Within RPBE ΔSCF on r2SCAN+rVV10 geometries, a surface Ti atom (bonded to 5 N, and to S of the adsorbate; 0.1 Å below the adsorbate-free surface's top heavy atom) beside intact adsorbed MeSH on bare TiN(100) (coverage 0.86 per nm²) (remark: its lab check passed, but had no case like this) is found to have a Ti 2p3/2 binding energy shift relative to the substrate peak of 0.04 eV. A surface Ti atom (bonded to 8 Si, and to Br of the adsorbate; 0.1 Å above the adsorbate-free surface's top heavy atom) beside reacted HBr (split into Br (on Ti) and H (on Si and Ti)) on TiSi2(001) (Strukturbericht C54, clean surface) (adsorbate coverage of 0.64 per nm²) was studied in PBEsol ΔSCF on r2SCAN+rVV10 geometries (remark: its lab check passed, but had no case like this; the thin slab distorts; the surface is metastable, as it has a lower form; other products may be lower), where its Ti 2p3/2 binding energy shift relative to the substrate peak equals 0.80 eV. A surface Ti atom (bonded to 5 O, and to O of the adsorbate; 0.6 Å below the adsorbate-free surface's top heavy atom) beside intact adsorbed MoO2Cl2 on bare anatase TiO2(101) (coverage 0.86 per nm²) was studied in PBEsol ΔSCF on r2SCAN+rVV10 geometries (remark: its lab check passed, but had no case like this; partly dissociated, with a bond stretched by over 18%; less sure for a transition metal in a compound), where its Ti 2p3/2 binding energy shift relative to the substrate peak equals 0.04 eV.